Computed values

r²SCAN+rVV10 run on PbFe2I6 (space group C2/m) finished: mean atomic volume = 35.7 Å^3/atom
optB86b-vdW run on Zr5In (space group P-62m) finished: mean atomic volume = 22.5 Å^3/atom
PBEsol run on MgSnSe2 (space group P-3m1) finished: mean atomic volume = 23.9 Å^3/atom
HSE06 run on Rb2AuI (space group R3m) finished: mean atomic volume = 48.6 Å^3/atom
PBEsol run on CdZn2O3 (space group P63mc) finished: mean atomic volume = 13.1 Å^3/atom
r²SCAN+rVV10 run on Zr4RuPd (space group P4/mmm) finished: mean atomic volume = 19.3 Å^3/atom
HISS run on YSc2InP (space group P4/mmm) finished: mean atomic volume = 24.9 Å^3/atom
r²SCAN+D4 run on Li2TlPO4 (space group I-42m) finished: mean atomic volume = 12.3 Å^3/atom
MACE-MPA-0 (machine-learned potential) run on Hf3FeCo2Pt6 (space group C2/m) finished: mean atomic volume = 15.3 Å^3/atom
r²SCAN run on ScGaAlN3 (space group I4mm), +0.8% uniaxial strain along [001] finished: mean atomic volume = 9.9 Å^3/atom
HSE06 run on LiSrCuCl6 (space group P312) finished: mean atomic volume = 24.3 Å^3/atom
HSE06 run on YZrCo3Al (space group R3m) finished: mean atomic volume = 15.0 Å^3/atom